First-principles data

When the reaction Ru(tmm)(CO)3 → C7H5O3Ru* + H* (by C-H scission; Ru(tmm)(CO)3 = tricarbonyl(trimethylenemethane)ruthenium) at a full inhibitor layer of 3-hexyne (bound by hexyne → C6H9* + ½ H2; 3.2 per nm²), less one molecule per cell, on bare Ru(0001) slab (1.57 nm² slab cell, gas phase at 10 Pa) is calculated with transition-state theory on r2SCAN+rVV10 (remark: not checked against measurements; assumes that the H is carried off; with estimated vibrations), the base-10 logarithm of the per-site net rate in s⁻¹ at 150 °C, assuming no competing reactions is -8.2, the base-10 logarithm of the per-site net rate in s⁻¹ at 250 °C, assuming no competing reactions is -6.9 and the base-10 logarithm of the per-site net rate in s⁻¹ at 350 °C, assuming no competing reactions is -6.0.
When the reaction Hf(NMe2)4 → Hf(NMe2)3* + NMe2* (Hf(NMe2)4 = tetrakis(dimethylamido)hafnium) at a full inhibitor layer of benzotriazole (bound by benzotriazole → C6H4N3* + ½ H2; 4.7 per nm²), less one molecule per cell, on bare Cu(111) slab (1.48 nm² slab cell, gas phase at 10 Pa) is calculated with transition-state theory on rev-vdW-DF2//r2SCAN+rVV10 (remark: not checked against measurements; from a constrained structure, not a true saddle; the final products' energy is unknown; the inhibitors move aside, over an unknown barrier; with estimated vibrations), the base-10 logarithm of the per-site net rate in s⁻¹ at 150 °C, assuming no competing reactions is -36.3, the base-10 logarithm of the per-site net rate in s⁻¹ at 250 °C, assuming no competing reactions is -30.4 and the base-10 logarithm of the per-site net rate in s⁻¹ at 350 °C, assuming no competing reactions is -26.4.